DFT results

At the B3LYP-D4/C-PCM level, the eighth transition state in the aqueous cleavage of the Si-O bond of Si(NH2)2(OH)-OSiH3 (a cluster model of silicon oxynitride) by H3PO4 with H3O⁺ (3 further explicit waters, etchant at 1 mol/L, its parts already together, associative path; at this point: Si-O breaks) shows a Si-O distance (bond to the leaving group) of 2.434 Å and a magnitude of the imaginary frequency of 93 cm-1.
At the r2SCAN with semicore states level, a Zn atom (bonded to 4 O at 1.92 to 2.12 Å) in non-crystalline Ga-Zn oxide of metal composition Ga:Zn = 1:1 (defect-free, quenched sample 7) (remark: such values missed their lab check; a learned potential made the glass) shows a quadrupole coupling C_Q of ⁶⁷Zn of -21.7 MHz.
At the r2SCAN on r2SCAN+rVV10 geometries level, a C atom (bonded to H, N and C; one of 2 alike) of intact adsorbed pyridine on hydroxylated (0001) surface of wurtzite ZnO with 5.6 bridging OH groups per nm² (coverage 0.92 per nm²) (remark: the slab has an unscreened polarization field; a bond of the surface opens) shows a Bader charge of C (ground state) of 0.49 e and a range of the initial-state C 1s shifts over the like atoms (highest less lowest) of 0.17 eV.
According to ωB97X-D3(BJ), the product complex of the gas-phase protolysis Co(EtCp)2 + HCl → Co(EtCp)Cl + EtCpH (doublet; EtCpH: 1-ethylcyclopentadiene) has an entropy at 298 K and 1 bar relative to the separated reactants of -133.8 J/(mol K), a total Hirshfeld charge on the first reactant's atoms of 0.24 e and a net spin population on the first reactant's atoms of 0.97.
At the r2SCAN ΔSCF on r2SCAN+rVV10 geometries level, a surface Si atom (bonded to H and 3 Si; 1.5 Å below the adsorbate-free surface's top heavy atom) beside reacted SiH3(NiPr2) (split into C6H16FNSi (with F from the slab, with no bond to the surface) and H (on Si)) on F-terminated Si(100)-(2×1) (one F per dimer atom) (coverage 0.85 per nm²) (remark: its lab check passed, but had no case like this; other products may be lower) shows an initial-state part of the Si 2p3/2 shift (relative to the substrate's own line) of -0.19 eV.
At the HSE06 on r2SCAN geometries level, a Zn atom (bonded to 5 O; 3.45 Å from the defect) at interstitial H (charge -1; as a hydroxyl; nearest metals In at 2.4 Å, In at 2.5 Å, In at 2.6 Å, Zn at 2.6 Å and In at 2.9 Å) in non-crystalline In-Zn oxide of metal composition In:Zn = 2:1 (remark: such values missed their lab check; a learned potential made the glass; the structure isn't a minimum in HSE06; it may ionize in a larger cell; metals trap two of the electrons, and in HSE06 such forms are almost never as stable as charge +1; includes a lasting rearrangement of the glass; the sign means little, as η is near 1) shows a quadrupole coupling C_Q of ⁶⁷Zn of -9.7 MHz.
At the PBEsol + Kubo-Greenwood level, randomly placed Mo atoms on Cu sites in copper (Cu) (Fm-3m) (2.9 per 100 lattice sites, begun with parallel moments, atoms at rest, averaged over directions) (remark: over 15% unsure, as the sampled cells differ; relaxed without spin) shows a residual resistivity of one spin channel alone (spin parallel to the starting moments) of 82 μΩ cm and a residual resistivity of one spin channel alone (spin antiparallel to the starting moments) of 82 μΩ cm.
According to harmonic transition-state theory on r2SCAN+rVV10//rev-vdW-DF2, dissociation of adsorbed O2 into 2 adsorbed O on Ru(10-15) precovered with 1.2 2,4-dimethylpentadienyl per nm² (1.69 nm² cell, dmpd: 2,4-dimethylpentadienyl) (remark: the same calculation in rev-vdW-DF2 missed its lab check on clean surfaces' barriers; any barrier to entering the layer is left out) has a log10 of the reaction probability per collision from the gas (300 °C, if the layer doesn't block it) of 0.0.
At the optB86b-vdW on r2SCAN geometries level, interstitial Fe (Fe_i) diffusion in zirconium (Zr) (P63/mmc) (remark: not checked against measurements; activation energies built on it missed their lab check) shows a migration barrier (along [001]) of 0.37 eV and a migration barrier (in all three dimensions) of 0.37 eV.
According to PBEsol on HSE06 geometries, an O vacancy (charge 0; 2.6 Å into the amorphous SiO2 from the SiO2/HfO2 interface nearest the channel's lower face; nearest its centre are Si at 1.4 Å, Hf at 2.0 Å and O at 2.6 Å) in a stack of HfO2/SiO2 on Si(001) (remark: atoms' shifts narrowly missed their lab check; one small model of the interface) has an initial-state O 1s binding-energy shift caused by the defect (one atom 3.0 Å from the defect's centre) of 0.07 eV, an initial-state O 1s binding-energy shift caused by the defect (one atom 3.1 Å from the defect's centre) of -0.07 eV, an initial-state O 1s binding-energy shift caused by the defect (one atom 3.4 Å from the defect's centre) of -0.03 eV, an initial-state Hf 4f binding-energy shift caused by the defect (one atom 3.5 Å from the defect's centre) of -0.13 eV, an initial-state Si 2p binding-energy shift caused by the defect (mean over 2 atoms 3.6 Å from the defect's centre) of -0.14 eV and an initial-state O 1s binding-energy shift caused by the defect (one atom 3.7 Å from the defect's centre) of -0.01 eV.
At the r2SCAN+rVV10//rev-vdW-DF2 level, CF3C(O)CC(CF3)O adsorbed on θ-CuAl2(101) (Al/Cu-terminated) (remark: the same calculation in rev-vdW-DF2 missed its lab check) shows a formation energy (against H2O(g), CH4(g), HF(g) and H2(g)) of 8.71 eV.
At the r2SCAN on HSE06 geometries level, an interstitial Cu atom neighboring Mg replacing Si in α-quartz silicon dioxide (P3221) (charge +2, spin 3/2, about C1 symmetry, nucleus: O with 1 Si at 1.62 Å, 1 Mg at 1.91 Å and 1 Cu at 1.92 Å, 3.24 Å from the atom with the most spin) shows a net spin on the atom (in its Voronoi cell) of 0.132 electrons.
According to r2SCAN meta-GGA, a Ga atom (bonded to 4 O; 3.19 Å from the defect) at interstitial H (charge -1; as H on metal; nearest metals Ga at 1.9 Å, In at 1.9 Å, Ga at 3.0 Å, Ga at 3.2 Å and Ga at 3.3 Å) in amorphous In-Ga-Zn oxide (In:Ga:Zn = 2:3:1) (remark: not checked against measurements; a learned potential made the glass; usually not the lowest form at this charge; without the cell's charged background, about 0.2 eV higher per unit of positive charge; with the core hole its sign may differ) has an initial-state Ga 1s binding-energy shift (relative to its element's mean in the defect-free film) of 0.26 eV and an initial-state Ga 1s binding-energy shift (relative to the same atom without the defect) of -0.13 eV.
According to ωB97M-V//r2SCAN+rVV10, the etch step *Hf + *OH + HF(g) + NH3(g) → *Hf-F + H2O(g) + NH3(g) (HF turning OH into H2O, with NH3 as the proton's relay) on amorphous HfO2 with 6.7 OH per nm² (1.19 nm² cell) (remark: not checked against measurements; a higher saddle may lie on the way; one patch of a glass that a learned potential made; the product is barely a minimum; the saddle covers only a later part of the step; the saddle covers only part of the step) has a reverse barrier (from the adsorbed products) of 0.03 eV.
At the RPBE//r2SCAN+rVV10 level, the reaction Br* + H* → HBr(g) (recombinative desorption) at an adatom and the nearest rest atom (Ge-Br and Ge-H) on Ge(111)-2×2 adatom surface, otherwise clean (1.66 nm² cell) (remark: r2SCAN+rVV10 missed its lab check on barriers; no saddle was found) shows an activation barrier of 1.15 eV.
At the optB86b-vdW on r2SCAN geometries level, an interstitial Cd atom in niobium disilicide (NbSi2) (P6222) (remark: not checked against measurements; it pushes an atom of Si off its site) shows a solution energy (against bulk Cd) of 5.15 eV.